Crystal  Symmetry  Theory  Magnitude of the Al quadrupole coupling constant [MHz]  Highest zero-field quadrupole resonance frequency of the Al nuclei [MHz]
Ca2InAl  Amm2  r²SCAN  7.80  2.32
NiPt<sub>6</sub>Al  #69  r²SCAN  4.02  1.17